Computed values

Compound & Space group & Functional & Result \\
\hline
N$_{4}$P$_{2}$Sn & #35 & r2SCAN & energy separation ΔE to the next valence band 0.00 eV \\
La$_{12}$Ni$_{6}$Sn & #204 & r2SCAN & plasma energy 2.01 eV; root-mean-square Fermi velocity 1.96 ×10⁵ m/s; product of resistivity and mean free path 26.6 ×10⁻¹⁶ Ω m² \\